1. Ni12Y (No. 139): PBE largest atomic magnetic moment 0.52 μB, net magnetization 0.41 T, abs(P(E_F)) 76 %, E(lowest non-FM order) − E(FM) 19 meV per magnetic atom